Simulation summary

r²SCAN run on Fe12 N5 (P-31m) finished: shortest Fe–N bond length = 1.92 angstrom
r²SCAN run on Ru2 Y1 Zr1 (P4/mmm) finished: shortest Zr–Ru bond length = 2.81 angstrom, shortest Y–Ru bond length = 2.96 angstrom
r²SCAN run on ordered Zr0.5Ti0.5Rh (P4/mmm) finished: shortest Ti–Rh bond length = 2.62 angstrom, shortest Zr–Rh bond length = 2.93 angstrom
r2SCAN+rVV10 run on Ba1 Cs2 I6 Li2 (C2/m) finished: shortest Li–I bond length = 2.61 angstrom, shortest Ba–I bond length = 3.38 angstrom, shortest Cs–I bond length = 3.83 angstrom
r2SCAN+rVV10 run on Bi1 Ce1 Pt1 (F-43m) finished: shortest Ce–Pt bond length = 2.96 angstrom, shortest Pt–Bi bond length = 2.96 angstrom
r2SCAN+U+rVV10 run on Cl6 Mn1 Y1 (C2) finished: shortest Mn–Cl bond length = 2.29 angstrom, shortest Y–Cl bond length = 2.60 angstrom
r2SCAN+rVV10 run on Ca6 Cl1 N1 Pb2 (Fm-3m) finished: shortest Ca–N bond length = 2.35 angstrom, shortest Ca–Cl bond length = 2.72 angstrom, shortest Ca–Pb bond length = 3.59 angstrom
r²SCAN run on Cu4 O9 P2 (Pnma) finished: shortest P–O bond length = 1.50 angstrom, shortest Cu–O bond length = 1.85 angstrom
r²SCAN run on Ce2 Cu1 Ge6 (Amm2) finished: shortest Cu–Ge bond length = 2.37 angstrom, d_NN(Ge–Ge) = 2.45 angstrom, shortest Ce–Ge bond length = 3.07 angstrom
r²SCAN run on N3 Th1 V1 (P1) finished: shortest V–N bond length = 1.79 angstrom, shortest Th–N bond length = 2.34 angstrom
r²SCAN run on Cu1 Pd8 Si2 (Immm) finished: shortest Pd–Si bond length = 2.51 angstrom, shortest Pd–Cu bond length = 2.57 angstrom
r²SCAN run on Ni8 Sn1 (I4/mmm) finished: d_NN(Ni–Ni) = 2.41 angstrom, shortest Ni–Sn bond length = 2.58 angstrom
r²SCAN run on Cu7Ag (I4/mmm) finished: d_NN(Cu–Cu) = 2.52 angstrom, shortest Cu–Ag bond length = 2.59 angstrom
r²SCAN run on Co1 Ni1 Y2 Zn1 (Imm2) finished: shortest Co–Ni bond length = 2.32 angstrom, shortest Ni–Zn bond length = 2.59 angstrom, shortest Y–Ni bond length = 2.78 angstrom
r²SCAN run on Ba12Ag2Au5 (C2/m) finished: d_NN(Ag–Ag) = 2.92 angstrom, shortest Ba–Au bond length = 3.18 angstrom, shortest Ba–Ag bond length = 3.32 angstrom
r2SCAN+U+rVV10 run on Br6 Ga2 Mn1 (C2/c) finished: shortest Ga–Br bond length = 2.32 angstrom, shortest Mn–Br bond length = 2.56 angstrom
r²SCAN run on La2 Na1 O6 Pt1 (P2_1/c) finished: shortest Pt–O bond length = 1.97 angstrom, shortest Na–O bond length = 2.23 angstrom, shortest La–O bond length = 2.40 angstrom
r²SCAN run on Fe1 Pd6 Zn5 (C2/m) finished: shortest Pd–Zn bond length = 2.62 angstrom, shortest Fe–Pd bond length = 2.64 angstrom
r²SCAN run on Ba1 Co2 P2 (I4/mmm) finished: shortest Co–P bond length = 2.20 angstrom, shortest Ba–P bond length = 3.35 angstrom
r²SCAN run on Al1 Mo6 V2 (C2/m) finished: d_NN(Mo–Mo) = 2.60 angstrom, shortest V–Mo bond length = 2.61 angstrom, shortest Mo–Al bond length = 2.70 angstrom
r2SCAN+rVV10 run on BaInTe2 (P21/c) finished: shortest In–Te bond length = 2.93 angstrom, shortest Ba–Te bond length = 3.45 angstrom
r²SCAN run on C1 N1 Sb2 Ti4 (P-3m1) finished: shortest Ti–N bond length = 2.13 angstrom, shortest Ti–C bond length = 2.17 angstrom, shortest Ti–Sb bond length = 2.86 angstrom
r²SCAN run on Cr1 Ga1 V6 (Amm2) finished: d_NN(V–V) = 2.49 angstrom, shortest V–Cr bond length = 2.54 angstrom, shortest V–Ga bond length = 2.60 angstrom
r²SCAN run on Hf1 K2 O8 P2 (P-3) finished: shortest P–O bond length = 1.51 angstrom, shortest Hf–O bond length = 2.07 angstrom, shortest K–O bond length = 2.62 angstrom